Calculated properties

Calculations on an In substitutional (In_Rh) in fcc metallic rhodium with RPBE (remark: the same calculation in PBEsol missed its lab check) yield a one third of the trace of the isotropic elastic dipole tensor, Tr(P)/3 (positive if the defect expands the lattice) of 8.9 eV.
Calculations on a Re substitutional (Re_Mo) in bcc molybdenum with RPBE (remark: the same calculation in PBEsol missed its lab check) yield a one third of the trace of the isotropic elastic dipole tensor, Tr(P)/3 (positive if the defect expands the lattice) of -1.4 eV.
With HSE06, we obtain for interstitial Ru (Ruᵢ) in elemental silicon-I (energetically preferred configuration in each charge state) a one third of the trace of the isotropic elastic dipole tensor, Tr(P)/3, in the -1 charge state with the Fermi energy at the valence-band edge (positive if the defect expands the lattice) of -0.2 eV.
Calculations on Fe substituting for B (Fe_B) in c-boron nitride (energetically preferred configuration in each charge state) with HSE06 (remark: not checked against measurements) yield a one third of the trace of the isotropic elastic dipole tensor, Tr(P)/3, in the +1 charge state with the Fermi energy at the valence-band edge (positive if the defect expands the lattice) of 19.0 eV.